crystal	symmetry	system	theory	remark	top zone-centre optical mode [cm^-1]
rhombohedral Ca2GeI6	#166	using the Sr2GeI6 cell parameters	HSE06+D3(BJ)	without LO-TO splitting	226